DFT results

[r²SCAN] GeSn3Y5 (space group No. 193): density of states at the Fermi level = 0.49 per eV per atom
[r²SCAN] copper tetraborate (space group No. 63): hole effective mass along [010] = 3.2 m_e, m*h,∥c = 40 m_e
[r²SCAN] InZr3 (space group No. 139): calculated energy band gap = 0.0 eV
[r²SCAN] HfNb3C4 (space group Pm-3m): real part ε1 of the complex permittivity for 633 nm light = -0.68, imaginary permittivity ε″ at 633 nm = 9.7